Simulation summary

Crystal & Space group & Case & Method & Remark & Specific surface energy [J/m²] \\
\hline
orthorhombic Pt2TiO6(021) surface & Pmn2_1 & - & r²SCAN+U & may be polar & 1.6 \\
tetragonal Ni4BeSi(113) surface & P4mm & - & r2SCAN meta-GGA & - & 2.0 \\
Bi2Te3-type In2Te3 & R-3m & (0001) surface & r²SCAN+rVV10 & - & 0.2 \\
trigonal LiCr(SeO3)2(11-22) surface & P3 & - & r²SCAN+U & may be polar & 0.7 \\
orthorhombic Te2Se(010) surface & P2_12_12 & - & r2SCAN meta-GGA & - & 0.1 \\
W2ReC3 & P-6m2 & (10-11) surface & r2SCAN meta-GGA & - & 3.5 \\
hexagonal ThRhSn(21-31) surface & P-62m & - & r²SCAN+rVV10 & - & 1.6 \\
CsRbKSb & F-43m & (111) surface & r²SCAN+rVV10 & - & 0.3 \\
Y5SiS4 & I4/m & (001) surface & r2SCAN meta-GGA & - & 0.7 \\
tetragonal In2GeSe(001) surface & I-42d & - & r²SCAN+rVV10 & - & 0.8 \\
orthorhombic Gd5Y3O12(101) surface & I2_12_12_1 & - & r2SCAN meta-GGA & - & 1.3 \\
cubic Ba8Au4AsP3(221) surface & Pm-3m & - & r²SCAN+rVV10 & - & 0.7 \\
YSiBr5 & P21/m & (102) surface & r2SCAN meta-GGA & - & 0.0 \\
ZnSc4N3 & P63/mmc & (10-10) surface & r2SCAN meta-GGA & - & 1.3 \\
triclinic (C2H6)(CH4)(HCl)2(PCl2F) & P1 & (100)-oriented surface & r²SCAN+rVV10 & - & 0.1 \\
orthorhombic TeSeO4(201) surface & Pbam & - & r²SCAN+rVV10 & - & 0.5 \\
NaBaCu2Sb2 & P-3m1 & (10-12) surface & r²SCAN+rVV10 & perhaps lowered by a distortion & 0.5 \\
RbAu & Fm-3m & (110) surface & r²SCAN+rVV10 & - & 0.3 \\
Au2SiTe3 & Cc & (010) surface & r²SCAN+rVV10 & - & 0.4 \\
trigonal CsSbP2S6(2-1-11) surface & P3 & - & r²SCAN+rVV10 & perhaps lowered by a distortion & 0.3 \\
rhombohedral GaSiCN(11-20) surface & R3m & - & r2SCAN meta-GGA & - & 2.5 \\
trigonal KGa3Al2SnP6(01-19) surface & P3m1 & - & r2SCAN meta-GGA & may be polar & 0.9 \\
monoclinic TaPdPt2(001) surface & P2_1/m & - & r2SCAN meta-GGA & - & 2.0 \\
BeGaBO4 & R-3 & (12-32) surface & r2SCAN meta-GGA & - & 1.2 \\
tetragonal NaCu2Ga8(001) surface & I4/mmm & - & r2SCAN meta-GGA & - & 0.8 \\
orthorhombic BeGeN2(100) surface & Pna2_1 & - & r2SCAN meta-GGA & - & 2.2 \\
hexagonal MoIr(0001) surface & P-6m2 & - & r2SCAN meta-GGA & - & 2.6 \\
cubic CoNiBe2(100) surface & Fm-3m & without spin polarization & r2SCAN meta-GGA & - & 3.0 \\
Cs14Rb4O7 & P-3 & (12-32) surface & r²SCAN+rVV10 & - & 0.2 \\
orthorhombic Zr3GeO(131) surface & Cmcm & - & r2SCAN meta-GGA & - & 1.7 \\
triclinic Hf2ON2(1-31) surface & P1 & - & r²SCAN+rVV10 & - & 1.7 \\
chalcopyrite-type NaPN2(101) surface & - & - & r2SCAN meta-GGA & may be polar & 2.0 \\